DFT results

1. CsCl-type CsBr, neutral vacant Br site, q = 0, unpaired electrons: 1: HSE06 hybrid DFT (remark: this method missed its lab check) formation energy referenced to half an isolated Br<sub>2</sub> molecule 4.28 eV
2. CsCl-type CsCl, Schottky pair: HSE06 hybrid DFT (remark: not checked against measurements) defect formation energy (components far apart, each fully charged) 1.04 eV
3. monoclinic HfO<sub>2</sub>, neutral vacant O site (on the site with bonds of Hf 2.14, Hf 2.16, Hf 2.24, Hf 2.25 Å), q = 0: HSE06 hybrid DFT (remark: this method missed its lab check) formation energy referenced to half an isolated O<sub>2</sub> molecule 6.48 eV
4. LiF, Schottky pair, rock-salt: HSE06 hybrid DFT defect formation energy (components far apart, each fully charged) 2.10 eV